Formula	Symmetry	System	Theory	Lattice parameter a [Å]	Lattice parameter b [Å]	Length of lattice vector c [Å]	ρ [g/cm³]	Average nearest-neighbor distance ⟨d_NN⟩ [Å]	Minimum distance from Tl to its nearest neighbors [Å]
Na2LiTlI4	Cmmm	-0.5% biaxial strain in the (010) plane	r²SCAN	9.295	13.09	4.520	4.620	3.159	3.445